Computed values

Compound & Case & Method & Quadrupole coupling eQVzz/h of ¹¹⁵In [MHz] & Net spin on the atom (in its Voronoi cell) [electrons] \\
\hline
bixbyite In₂O₃ & Os at the In position, charge +1, spin 1, on the In site with 6 O at a mean 2.18 Å, about Ci symmetry, nucleus: In with 6 O at 2.13 to 2.24 Å, 3.36 Å from the atom with the most spin, mean of 2 alike & DD-PBE0 on HSE06 geometries & 138 & 0.000 \\